DFT results

* (112̄0)-oriented CdZnS₂ surface [R3m], 7.9 Å film: DFT (r2SCAN) ionization energy 6.29 eV